First-principles data

Crystal; Space group; Case; Method; Remark; Result
Cd4 Se3 Te1; Pmm2, orthorhombic; (010) face; r²SCAN+rVV10; -; surface formation energy 0.4 J/m^2
Al1 Hf2 N1 Zr1; Cmcm, orthorhombic; -; r2SCAN; -; formation energy per atom -1.1 eV atom⁻¹
Co3 Ge5 Tb2; Ibam, orthorhombic; -; r2SCAN; 4f levels left out; calculated band gap 0.0 eV
Ca1 O8 Te3; P4₂/m, tetragonal; -; r2SCAN; -; calculated band gap 3.0 eV